Relaxed structures from a DFT study of the gas-phase ligand exchange RhCl3 + In(CH3)3 → Rh(CH3)Cl2 + In(CH3)2Cl

They can include metastable forms and fragments. Learned potentials proposed many of the starting structures.

The products' complex (3 C, 3 Cl, 9 H, 1 In and 1 Rh atoms, singlet), relaxed in ωB97X-D3(BJ):
17
pbc="F F F"
Rh -1.867 0.031 0.318
Cl -3.24 0.276 -1.435
Cl -0.982 -0.475 2.486
Cl 1.333 2.4 2.268
In 0.834 0.42 1.15
C -0.841 1.646 -0.378
H -0.781 2.428 0.395
H 0.159 1.484 -0.836
H -1.448 2.016 -1.214
C -0.904 -1.44 -0.626
H -0.233 -1.987 0.054
H -1.705 -2.114 -0.968
H -0.355 -1.071 -1.504
C 2.313 -0.752 0.196
H 2.16 -0.736 -0.891
H 3.301 -0.335 0.434
H 2.257 -1.791 0.549
